* a-InGaZnO₄, Zn atom (bonded to 5 O; 3.77 Å from the defect) at interstitial H (charge +1; as a hydroxyl; nearest metals In at 2.6 Å, In at 2.7 Å, Ga at 3.0 Å, Ga at 3.0 Å and Zn at 3.4 Å): r²SCAN (remark: not checked against measurements; a learned potential made the glass; without the cell's charged background, about 0.2 eV higher per unit of positive charge; with the core hole its sign may differ) initial-state Zn 1s binding-energy shift (relative to its element's mean in the defect-free film) 0.15 eV, initial-state Zn 1s binding-energy shift (relative to the same atom without the defect) -0.01 eV